| compound | system | method | remark | result |
|---|---|---|---|---|
| the transition state for diffusion of N into the Al-terminated Al3Ti(110) surface | 1.4 N atoms/nm², between its most stable site up to 2.15 Å deep and that 2.15 to 5 Å deep | rev-vdW-DF2 | - | vertical position of N above the clean surface's outermost atoms -4.06 Å; distance between N and the closest Ti atom 1.86 Å; distance between N and the closest Al atom 1.87 Å; Bader charge on N -2.15 e |
| saddle point for N migration into the Mo(100) surface | 1.3 N atoms/nm², between its most stable site on the surface and that up to 2.15 Å deep | rev-vdW-DF2 | - | vertical position of N above the clean surface's outermost atoms -2.14 Å; distance between N and the closest Mo atom 1.95 Å; Bader charge on N -1.33 e |
| subsurface interstitial N under the Ru(10-10) surface | the most weakly bound atom of an adsorbed layer of 4.3 N atoms/nm² (3 per cell), with the others left on the surface, most stable site up to 2.15 Å deep | rev-vdW-DF2 | - | vertical position of N above the clean surface's outermost atoms -0.74 Å; distance between N and the closest Ru atom 1.85 Å; shortest distance from this nitrogen atom to another nitrogen atom of the layer 3.13 Å; Bader charge on N -0.94 e |
| Si/Ti-terminated TiSi(210) with N in a subsurface interstitial position | axes b < c < a, 1.0 N atoms/nm², most stable site 2.15 to 4.3 Å deep | rev-vdW-DF2 | - | vertical position of N above the clean surface's outermost atoms -3.99 Å; distance between N and the closest Ti atom 1.96 Å; distance between N and the closest Si atom 2.06 Å; Bader charge on N -1.75 e |
| subsurface N interstitial in Si-terminated C49-TiSi2(021) | axes a < c < b, 1.2 N atoms/nm², most stable site 2.37 to 4.73 Å deep | rev-vdW-DF2 | the real surface would probably be partly covered by its own adatoms | vertical position of N above the clean surface's outermost atoms -4.28 Å; distance between N and the closest Si atom 1.85 Å; distance between N and the closest Ti atom 2.00 Å; Bader charge on N -2.17 e |